Calculated properties

- wolframite TaInO4, temperature: 300, grain: 20, mass of: Ta, mass: 49.0: Boltzmann equation in r²SCAN, with Ta's mass set to 49 average lattice thermal conductivity at 300 K for a grain size of 20 nm (BTE, r2SCAN, atomic mass of one element modified) 4.40 W/(m K)